Calculated properties

DFT-r2SCAN run on O_i point defect near the interface of a-Al₂O₃ on a-InGa₃Zn₂O₈, 1.9 Å into the amorphous InGa3Zn2O8 from interface 1, bonded to 2 Ga + 1 Zn at charge +1, bonded to 1 Ga + 1 In + 1 Zn at charge -2 (remark: one site in one model; a metastable level in HSE06; the glass itself may hold the carrier; includes a wider rearrangement of the stack; the defect moves or rebonds away from this site; not converged with the cell's size; its depth differs with its charge; the same calculation in HSE06 missed its lab check) finished: Et − Ev (-1/-2), a-InGa₃Zn₂O₈ = 0.39 eV
HISS run on N-on-O substitutional defect near the amorphous HfO₂/amorphous InGa₃Zn₂O₈ heterointerface, 2.3 Å into the amorphous InGa3Zn2O8 from interface 1, at a site bonded to 2 Ga + 1 In (remark: one site in one model; a metastable level in HSE06; includes a wider rearrangement of the stack; not converged with the cell's size; its depth differs with its charge; the same calculation in HSE06 missed its lab check) finished: Et − Ev (+4/0), a-InGa₃Zn₂O₈ = 2.81 eV